Q: What does HSE06 give for P63mc InN(10-10) on Fd-3m Ge(111) (remark: this method missed its lab check)?
A: The ΔE_v (film relative to the substrate) is -1.02 eV and the ΔE_c (film relative to the substrate) is -1.05 eV.

Task: estimate the r2SCAN result for the Be3Co/amorphous Al2O3 interface (remark: a learned potential made the glass).
Answer: electrode work function (WF) after interface cleavage 3.953 eV and unrelaxed work of adhesion 2.813 J m-2

Q: What does r2SCAN+rVV10 give for Ga(010) on MgF2(110) (rutile structure)?
A: The interface distance d_int is 1.94 Å.

Task: estimate the r2SCAN with HSE06 band edges result for a film of TaSi2 on Si(100), with P segregated at the interface (remark: this method failed its lab check).
Answer: n-type SBH 0.56 eV and p-type SBH 0.56 eV

Task: estimate the a dielectric-dependent hybrid+SOC result for a PbHfO3/Ag0.5Na0.5TaO3 heterostructure, (001) orientation, at the in-plane lattice constant of La0.5Y0.5ScO3.
Answer: ΔE_v (first layer relative to the second layer) 0.403 eV, calculated bandgap of the first layer 3.059 eV and calculated bandgap of the second layer 3.521 eV

Q: What does r2SCAN+rVV10 with HSE06 band edges give for the PtSi(101)/InGaP2(112) [zincblende (110)] interface (remark: this method failed a lab check: a barrier's change between two metals on one substrate)?
A: The n-type SBH is 0.96 eV and the p-type SBH is 0.82 eV.

Task: estimate the r2SCAN result for Al3Mn on amorphous HfO2 (remark: a learned potential made the glass; this method failed a lab check: effective work function on HfO₂).
Answer: EWF 3.391 eV

Q: What does a dielectric-dependent hybrid+SOC give for a SrGe0.25Sn0.75O3/CaTiO3 heterostructure, (001) orientation, at the in-plane lattice constant of SrTiO3?
A: The ΔE_v (first layer relative to the second layer) is -0.624 eV, the calculated bandgap of the first layer is 4.168 eV and the calculated bandgap of the second layer is 3.834 eV.